With HSE, we obtain for rhombohedral Cu2Pd3 (space group R-3m) (with the lattice vectors of Ni3Cu2) a calculated electronic band gap of 0.00 eV. With HISS, we obtain for tetragonal CoNiCaC2 (space group I-4m2) a calculated electronic band gap of 0.00 eV. Calculations on tetragonal InTi (space group P4/mmm) with SCAN yield a calculated electronic band gap of 0.00 eV. With HISS, we obtain for MnPd2In (space group Fm-3m) (+2% biaxial strain in the (001) plane) a calculated electronic band gap of 0.00 eV. With SCAN, we obtain for monoclinic PdPtGeSi (space group Pm) a calculated electronic band gap of 0.00 eV. Experimentally, AgBiTe2 (rocksalt (B1), Fm-3m) has a band gap of 0.3 eV. Calculations on AgBiTe2 (space group R3m) with evGW@r2SCAN yield a calculated electronic band gap of 0.84 eV. With B1WC, we obtain for Cs2MnF5 (space group P4/mmm) (remark: not the ground state; doubtful) a calculated electronic band gap of 2.65 eV. Calculations on Y3P2Bi (space group P-3m1) (on the lattice of Y3As2Bi) with HSE yield a calculated electronic band gap of 0.00 eV. Calculations on orthorhombic Nb3ZrSi2 (space group Fmm2) with PBEsol+DMFT yield a calculated electronic band gap of 0.00 eV. Calculations on Sc3Cu4 (space group I4/mmm) (-1.6% biaxial strain in the (001) plane) with r²SCAN yield a calculated electronic band gap of 0.00 eV. Calculations on Fe2CoAl2Ga2 (space group Fmmm) (-3% biaxial strain in the (001) plane) with HSE yield a calculated electronic band gap of 0.00 eV. In the lab, unstrained HfO2 (phase not stated) shows a band gap of 5.68 eV (approximate value). With AK13, we obtain for tetragonal hafnium(IV) oxide (space group P42/nmc) (uniaxial strain ε = -1.6% along [110]) a calculated electronic band gap of 5.43 eV.